When one Zr atom on free-standing monolayer 1H-MoSe2 with a vacancy of one Mo and three of its Se neighbours (cut from the upper face) (where it lands from below) is calculated with r2SCAN+rVV10 (remark: this method missed its lab check), the height relative to the layer mid-plane (negative below) is -0.58 Å.